Within r2SCAN meta-GGA, a threefold-coordinated As with a dangling bond (bonded to one Al, one Ga and one In) near the interface of Al2O3 on As-terminated (001) In0.5Ga0.5As (1.1 Å into the In0.5Ga0.5As from interface 1, the upper As-terminated (001) face of In0.5Ga0.5As against Al2O3, total charge 0, reaction: among the atoms of As• + NH3, a step that breaks As-As and N-H and forms As-H and As-N) (remark: one path at one site in one model; not checked against measurements) is found to have a ΔE_rxn of 0.70 eV.
Within HSE06 hybrid DFT, an unsaturated bond on a Si atom bonded to three other Si atoms, close to the interface of HfSiO4 on Si(001) (0.6 Å into the Si from interface 1, the upper (001) face of Si against HfSiO4, total charge 0, reaction: Si• + H2S → Si-SH + H) (remark: one path at one site in one model; the released atom ends up bonded, not free; an end point may not be fully relaxed; the path dips below its start; not checked against measurements) is found to have a ΔE_rxn of 0.29 eV.
missing N atom near the interface of a HfO2 film on GaN(0001) (1.5 Å into the GaN from interface 1, the Ga face, (0001), of GaN against HfO2, total charge +1, reaction: the N vacancy + H2 → 2 H on its cations) was studied in HISS (remark: one path at one site in one model; the start was held apart, and is no minimum; may include a change elsewhere in the stack; the path dips below its end; not checked against measurements), where its ΔE_rxn equals -2.11 eV.
a regular Si-O bond near the interface of nitrided SiO2 on Si(001) (0.9 Å into the amorphous SiO2 from interface 1, total charge 0, reaction: among the atoms of Si-O + H2O, a step that breaks O-H and forms Si-O and O-H) was studied in HISS (remark: one path at one site in one model; the reactants have a lower arrangement; not checked against measurements), where its ΔE_rxn equals 1.67 eV.